{"compound": "amorphous Ga-Zn-O with Ga:Zn = 1:1", "system": "O atom (bonded to 1 Ga and 3 Zn; 2.77 Å from the defect) at interstitial H (charge -1; as a hydroxyl; nearest metals Ga at 2.4 Å, Zn at 2.4 Å, Zn at 2.7 Å, Zn at 3.1 Å and Zn at 3.2 Å)", "method": "LAK on r2SCAN geometries", "remark": "such values missed their lab check; a learned potential made the glass; metals trap two of the electrons, and in HSE06 such forms are almost never as stable as charge +1; includes a lasting rearrangement of the glass", "C_Q (e²qQ/h) of ¹⁷O [MHz]": 4.13}
{"compound": "polar o-HfO2 with 3.12% of the cations replaced by Mg and 1.56% of the O sites left vacant as compensation", "system": "(111) thin film under 0% biaxial strain, one quasirandom Hf31MgO63 supercell", "method": "LDA", "remark": "not checked against measurements", "lattice parameter a [angstrom]": 5.176, "lattice parameter b [angstrom]": 4.982, "c lattice parameter [angstrom]": 5.006}
{"compound": "free-standing Hf0.5Zr0.5O2 slab (parent phase: polar orthorhombic Pca21, orientation: (101), cation layers: 12)", "system": "c-axis polarization, alternating hafnium and zirconium planes, uncovered surfaces", "method": "r2SCAN+rVV10", "remark": "this method missed its lab check; it may have no barrier to the lower form; only metastable", "percentage change from bulk in the separation of cation layers 7 and 8 (labelled from the positively polarised face) [%]": 1.3, "percentage change from bulk in the separation of cation layers 8 and 9 (labelled from the positively polarised face) [%]": 0.4, "percentage change from bulk in the separation of cation layers 9 and 10 (labelled from the positively polarised face) [%]": 3.1, "percentage change from bulk in the separation of cation layers 10 and 11 (labelled from the positively polarised face) [%]": 6.5, "percentage change from bulk in the separation of cation layers 11 and 12 (labelled from the positively polarised face) [%]": -11.8}
{"compound": "gaseous WOI4", "system": "10 Pa partial pressure, N2 buffer gas at 100 Pa", "method": "unimolecular rate theory on r2SCAN-D4//PBE0-D3(BJ)", "remark": "the same calculation in ωB97M-V missed its lab check on main-group rates", "upper-limit log10 k_tot (k_tot in s⁻¹), single-step unimolecular dissociation, all channels, 100 °C": -2.1, "upper-limit log10 k_tot (k_tot in s⁻¹), single-step unimolecular dissociation, all channels, 200 °C": 0.9, "upper-limit log10 k_tot (k_tot in s⁻¹), single-step unimolecular dissociation, all channels, 300 °C": 2.7, "upper-limit log10 k_tot (k_tot in s⁻¹), single-step unimolecular dissociation, all channels, 400 °C": 3.8, "T at which k_uni,max = 0.01 s⁻¹ (upper bound, all one-step unimolecular decomposition channels) [°C]": 105}
{"compound": "adsorbate-free monoclinic ZrO2(-111)", "system": "reaction MoO2Cl2 → MoO2Cl* + Cl* (dissociative adsorption), A = 1.33 nm² per surface cell", "method": "RPBE//r2SCAN+rVV10", "remark": "not checked against measurements", "pre-reaction adsorption energy, negative when bound [eV]": -0.73, "overall reaction energy, from the separated reactants to the product [eV]": -0.87, "E_rxn at the most stable site found (product vs. separated reactants) [eV]": -0.89}
{"compound": "gas-phase reaction WCl5(NMe2) → WCl5 + NMe2", "method": "a collision-limit estimate on PBE0-D3(BJ)", "remark": "not checked against measurements; spin-orbit coupling is treated only roughly", "upper limit of log10 k∞ (k∞ in s⁻¹) at 200 °C": -2.4, "upper limit of log10 k∞ (k∞ in s⁻¹) at 300 °C": 1.3, "upper limit of log10 k∞ (k∞ in s⁻¹) at 400 °C": 4.0}
{"compound": "wurtzite AlN co-doped with Zn (8.33% of cation sites) and Ti (8.33% of cation sites)", "system": "stress-free, one Al40Zn4Ti4N48 SQS, homogeneous ferroelectric reversal along the path through the layered-hexagonal nonpolar reference", "method": "r2SCAN+rVV10", "remark": "not checked against measurements", "barrier height for polarization switching [meV per formula unit]": 177.9, "ΔE between final and initial polarization states, E_final − E_initial, with dopants kept on their original sites [meV per formula unit]": 3.8, "P_s along c (ΔP/2) [μC/cm²]": 130.5}
{"compound": "the gas-phase dissociation nPrNH2⁺ → CH3CH2CH2NH + H⁺", "system": "parent molecule: propylamine", "method": "ωB97M-V//ωB97X-D3(BJ)", "remark": "not checked against measurements", "dissociation energy (T = 0 K) [eV]": 9.00}
{"compound": "gas-phase reaction Zr(MeCp)2Me(OMe) + HF → Zr(MeCp)MeF(OMe) + MeCpH", "method": "r2SCAN-D4//PBE0-D3(BJ)", "remark": "not checked against measurements", "molar enthalpy of reaction, Δ_rH_m, at 298 K [kJ/mol]": -41.5}
{"compound": "the reaction SiCl2F2* → SiCl2F* + F* on Si-terminated CoSi2(111)", "method": "rev-vdW-DF2", "d(F–Si) at the transition state for the bond being cleaved [angstrom]": 1.70, "TS imaginary mode frequency with a frozen slab (absolute value) [1/cm]": 123, "net Bader charge of the adsorbate at the transition state [e]": -0.37, "ΔZPE‡ (forward) [eV]": -0.04}
{"compound": "pyridine adsorbed on amorphous Al2O3 with 7.2 F per nm²", "system": "coverage 0.90 × 10¹⁴ cm⁻², molecular state", "method": "HSE06-D3//r2SCAN+rVV10", "remark": "not checked against measurements; one small patch, and a learned potential made the glass; the surface is metastable, as it has a lower form", "energy of adsorption, negative when adsorption is favorable [eV]": -2.08}
{"compound": "P-doped silica glass (PSG, atomic P/Si = 1/8, Si32P4O74 supercell)", "system": "one Kr atom, bottleneck of one cell, ring = 9 Si + 9 O, d(bottleneck center–nearest atom) = 1.37 Å in the unperturbed host, guest–host d_min = 2.73 Å for Kr···O", "method": "r2SCAN on r2SCAN+rVV10 geometries", "remark": "not checked against measurements; the glass is a bond-switching model", "activation energy for permeation, from the gas phase to the top of the easiest path through the glass [eV]": 1.82, "E_a for diffusion (highest transition state on the easiest route through the glass vs. the most stable site) [eV]": 1.87}